Calculations on an O atom (bonded to 1 In, 1 Ga and 1 Zn; 2.71 Å from the defect) at an O vacancy holding two H (charge +2; as one H on metal and a hydroxyl; the missing O was bonded to 3 In and 1 Zn; nearest metals In at 2.2 Å, In at 2.4 Å, Zn at 2.5 Å, In at 3.1 Å and In at 3.2 Å) in amorphous indium gallium zinc oxide with an atomic ratio of In:Ga:Zn = 1:3:6 with HSE06 on r2SCAN geometries (remark: such values missed their lab check; a learned potential made the glass) yield a nuclear quadrupole coupling constant C_Q of ¹⁷O of 3.64 MHz.

With HSE06 on r2SCAN geometries, we obtain for an O atom (bonded to 1 In, 2 Ga and 1 Zn; to 1 In and 2 Ga without the defect; 3.83 Å from the defect) at an O vacancy holding one H (charge -1; as H on metal; the missing O was bonded to 1 In and 2 Ga; nearest metals In at 1.7 Å, Ga at 1.9 Å, Ga at 1.9 Å, Ga at 3.2 Å and Ga at 3.6 Å) in amorphous indium gallium zinc oxide with an atomic ratio of In:Ga:Zn = 1:4:1 (remark: such values missed their lab check; a learned potential made the glass; metals trap two of the electrons, and in HSE06 such forms are almost never as stable as charge +1) a nuclear quadrupole coupling constant C_Q of ¹⁷O of 4.39 MHz.

Calculations on an O atom (bonded to 1 In and 3 Zn; 3.93 Å from the defect) at interstitial H (charge -1; as a hydroxyl; nearest metals Zn at 2.3 Å, In at 2.4 Å, Zn at 2.5 Å, Zn at 2.6 Å and In at 3.1 Å) in amorphous In-Zn oxide (In:Zn = 1:2) with LAK on r2SCAN geometries (remark: such values missed their lab check; a learned potential made the glass; it may ionize in a larger cell; metals trap two of the electrons, and in HSE06 such forms are almost never as stable as charge +1; includes a lasting rearrangement of the glass) yield a nuclear quadrupole coupling constant C_Q of ¹⁷O of -2.70 MHz.

With r2SCAN meta-GGA, we obtain for an O atom (bonded to 2 In and 1 Zn; 2.88 Å from the defect) at an O vacancy holding one H (charge +1; as H on metal; the missing O was bonded to 3 In and 1 Zn; nearest metals In at 1.9 Å, In at 2.3 Å, In at 2.3 Å, Zn at 2.7 Å and In at 3.3 Å) in amorphous In-Zn oxide (In:Zn = 2:1) (remark: such values missed their lab check; a learned potential made the glass) a nuclear quadrupole coupling constant C_Q of ¹⁷O of 3.95 MHz and an electric field gradient asymmetry parameter of 0.28.

Calculations on an O atom (bonded to 1 In and 2 Ga; 3.38 Å from the defect) at interstitial H (charge +1; as a hydroxyl; nearest metals Zn at 2.3 Å, Zn at 2.4 Å, Ga at 2.4 Å, Ga at 2.5 Å and In at 3.0 Å) in amorphous indium gallium zinc oxide with an atomic ratio of In:Ga:Zn = 2:3:1 with r2SCAN meta-GGA (remark: such values missed their lab check; a learned potential made the glass) yield a nuclear quadrupole coupling constant C_Q of ¹⁷O of 3.47 MHz and an electric field gradient asymmetry parameter of 0.18.

Calculations on an O atom (bonded to 1 In and 2 Ga; 3.35 Å from the defect) at an O vacancy (charge +2; the missing O was bonded to 1 In, 1 Ga and 1 Zn; nearest metals In at 2.1 Å, Ga at 2.4 Å, Zn at 2.7 Å, Ga at 3.6 Å and Ga at 3.7 Å) in InGaZnO4 (amorphous, quench rate = 3 K/ps) with LAK on r2SCAN geometries (remark: such values missed their lab check; a learned potential made the glass; includes a lasting rearrangement of the glass) yield a nuclear quadrupole coupling constant C_Q of ¹⁷O of 4.48 MHz.

With HSE06 on r2SCAN geometries, we obtain for an O atom (bonded to 2 In, 1 Ga and 1 Zn; 2.72 Å from the defect) at an O vacancy (charge 0; the missing O was bonded to 3 In and 1 Zn; nearest metals In at 1.9 Å, Zn at 1.9 Å, In at 2.1 Å, In at 3.2 Å and Zn at 3.5 Å) in amorphous indium gallium zinc oxide with an atomic ratio of In:Ga:Zn = 3:2:1 (remark: such values missed their lab check; a learned potential made the glass; it may ionize in a larger cell) a nuclear quadrupole coupling constant C_Q of ¹⁷O of 3.95 MHz.

With r2SCAN meta-GGA, we obtain for an O atom (bonded to 3 Ga; 3.36 Å from the defect) at interstitial H (charge -1; as a hydroxyl; nearest metals Ga at 2.4 Å, Ga at 2.5 Å, Ga at 2.7 Å, Ga at 2.8 Å and In at 3.2 Å) in amorphous In-Ga oxide (In:Ga = 1:2) (remark: such values missed their lab check; a learned potential made the glass; it may ionize in a larger cell; metals trap two of the electrons, and in HSE06 such forms are almost never as stable as charge +1) a nuclear quadrupole coupling constant C_Q of ¹⁷O of 4.87 MHz and an electric field gradient asymmetry parameter of 0.62.

With LAK on r2SCAN geometries, we obtain for an O atom (bonded to 3 Ga; 3.15 Å from the defect) at interstitial H (charge -1; as a hydroxyl; nearest metals Ga at 2.3 Å, Ga at 2.8 Å, Ga at 2.8 Å, Ga at 2.8 Å and Ga at 3.2 Å) in indium gallium oxide (amorphous, 1 In per 5 Ga) (remark: such values missed their lab check; a learned potential made the glass; the structure isn't a minimum in HSE06; metals trap two of the electrons, and in HSE06 such forms are almost never as stable as charge +1; the sign means little, as η is near 1) a nuclear quadrupole coupling constant C_Q of ¹⁷O of 3.11 MHz.

Calculations on an O atom (bonded to 2 Ga and 1 Zn; 3.02 Å from the defect) at an O vacancy (charge 0; the missing O was bonded to 3 Ga; nearest metals Ga at 1.5 Å, Ga at 1.5 Å, Ga at 2.4 Å, Ga at 2.9 Å and Ga at 3.3 Å) in amorphous Ga-Zn oxide (Ga:Zn = 5:1) with r2SCAN meta-GGA (remark: such values missed their lab check; a learned potential made the glass) yield a nuclear quadrupole coupling constant C_Q of ¹⁷O of 6.36 MHz and an electric field gradient asymmetry parameter of 0.59.

With HSE06 on r2SCAN geometries, we obtain for an O atom (of a hydroxyl; neighbours In at 2.16 Å (which has 6 O), In at 2.28 Å (5 O), In at 2.40 Å (6 O); H at 1.028 Å; 1.03 Å from the defect) at interstitial H (charge -1; as a hydroxyl; nearest metals In at 2.3 Å, In at 2.7 Å, In at 2.7 Å, In at 2.8 Å and In at 3.1 Å) in In2O3 (amorphous) (remark: such values missed their lab check; a learned potential made the glass; it may ionize in a larger cell; metals trap two of the electrons, and in HSE06 such forms are almost never as stable as charge +1; includes a lasting rearrangement of the glass; the sign means little, as η is near 1) a nuclear quadrupole coupling constant C_Q of ¹⁷O of 2.75 MHz and an electric field gradient asymmetry parameter of 0.80.

With r2SCAN meta-GGA, we obtain for an O atom (bonded to 2 Ga and 2 Zn; to 1 Ga and 2 Zn without the defect; 3.14 Å from the defect) at interstitial H (charge -1; as a hydroxyl; nearest metals Ga at 2.4 Å, Zn at 2.7 Å, Ga at 2.7 Å, Ga at 3.0 Å and Zn at 3.1 Å) in amorphous Ga-Zn oxide (Ga:Zn = 2:1) (remark: such values missed their lab check; a learned potential made the glass; metals trap two of the electrons) a nuclear quadrupole coupling constant C_Q of ¹⁷O of 2.35 MHz and an electric field gradient asymmetry parameter of 0.56.

Calculations on an O atom (bonded to 1 Ga and 3 Zn; 3.72 Å from the defect) at interstitial H (charge +1; as a hydroxyl; nearest metals Zn at 2.3 Å, Zn at 2.5 Å, Ga at 2.6 Å, Zn at 2.8 Å and Ga at 2.9 Å) in amorphous Ga-Zn oxide (Ga:Zn = 1:2) with HSE06 on r2SCAN geometries (remark: such values missed their lab check; a learned potential made the glass; includes a lasting rearrangement of the glass; the sign means little, as η is near 1) yield a nuclear quadrupole coupling constant C_Q of ¹⁷O of 2.51 MHz.

Calculations on an O atom (bonded to 2 In and 2 Zn; 3.18 Å from the defect) at an O vacancy holding one H (charge -1; as H on metal; the missing O was bonded to 1 In, 1 Ga and 2 Zn; nearest metals Ga at 1.7 Å, Zn at 1.9 Å, Zn at 1.9 Å, In at 2.6 Å and Ga at 3.2 Å) in amorphous indium gallium zinc oxide with an atomic ratio of In:Ga:Zn = 4:2:3 with HSE06 on r2SCAN geometries (remark: such values missed their lab check; a learned potential made the glass; metals trap two of the electrons, and in HSE06 such forms are almost never as stable as charge +1) yield a nuclear quadrupole coupling constant C_Q of ¹⁷O of 2.62 MHz.

Calculations on an O atom (bonded to 1 Ga and 2 Zn at 1.80 to 1.92 Å) in amorphous In-Ga-Zn oxide (In:Ga:Zn = 1:1:2) (defect-free, quenched sample 8) with LAK on r2SCAN geometries (remark: such values missed their lab check; a learned potential made the glass) yield a nuclear quadrupole coupling constant C_Q of ¹⁷O of 4.34 MHz.

With LAK on r2SCAN geometries, we obtain for an O atom (bonded to 1 In, 1 Ga and 1 Zn at 1.85 to 2.27 Å) in amorphous indium gallium zinc oxide with an atomic ratio of In:Ga:Zn = 1:2:1 (undefected host, quenched structure no. 6) (remark: such values missed their lab check; a learned potential made the glass) a nuclear quadrupole coupling constant C_Q of ¹⁷O of 4.93 MHz.